DFT results

crystal  case  method  mean distance from B to 3 O neighbours (for the defect's B) [Å]  net spin moment [μB]
low quartz (silicon dioxide)  Si-site Mg neighboring Si-site B (Mg_{Si}–B_{Si}), q = -1, point group C1  r2SCAN  1.362  0